First-principles data

SnSi2Ge3 (Imm2), -1% uniaxial strain along [001] by GFN1-xTB (tight binding) (remark: without LO-TO splitting) -> maximum zone-center phonon frequency (no LO-TO splitting) 354 cm⁻¹
RuS2 (Pa-3), on the lattice of RuSe2 by DFT (r2SCAN) (remark: without LO-TO splitting) -> maximum zone-center phonon frequency (no LO-TO splitting) 326 cm⁻¹
Al2AsSb (P4/mmm) by PET-OMAD-S (machine-learned potential) (remark: without LO-TO splitting) -> maximum zone-center phonon frequency (no LO-TO splitting) 264 cm⁻¹
Ga₃InSeS₃ (P3m1, no. 156) by PET-OMAD-S+D3(BJ) (machine-learned potential) (remark: without LO-TO splitting) -> maximum zone-center phonon frequency (no LO-TO splitting) 343 cm⁻¹
WSeTe, two-dimensional crystal, +4.5% equibiaxial in-plane strain by MACE-MPA-0 (machine-learned potential) (remark: without LO-TO splitting) -> maximum zone-center phonon frequency (no LO-TO splitting) 242 cm⁻¹
Sb₂SeTe₂, two-dimensional crystal, +2.25% equibiaxial in-plane strain by PET-OMat-S (machine-learned potential) (remark: without LO-TO splitting) -> maximum zone-center phonon frequency (no LO-TO splitting) 163 cm⁻¹
GePdO₂ (P4/mmm, no. 123) by DFT (PBE) (remark: without LO-TO splitting) -> maximum zone-center phonon frequency (no LO-TO splitting) 576 cm⁻¹
AlGa₂ScO₆ (Cm, no. 8) by SevenNet-l3i5 (machine-learned potential) (remark: without LO-TO splitting) -> maximum zone-center phonon frequency (no LO-TO splitting) 746 cm⁻¹